Calculated properties

PBEsol predicts that cubic NbMo3 (space group Pm-3m) has a ΔEf of 0.44 eV/atom.